Calculated properties

When TiTaC2 (space group P-6m2, No. 187) is calculated with SCAN, the calculated electronic band gap is 0.00 eV.

When Re3WS2Se6 (space group P3m1, No. 156) is calculated with PBE+rVV10L, the calculated electronic band gap is 0.00 eV.

When AlCuAg2 (space group P3m1, No. 156) is calculated with PBE+D3, the calculated electronic band gap is 0.00 eV.

We ran PW91 on ZnTe (at 3 gigapascals) and found that its calculated electronic band gap is 1.31 eV. In experiments on ZnTe (cubic, F-43m) at ambient pressure, the band gap is 2.25 eV (300 K).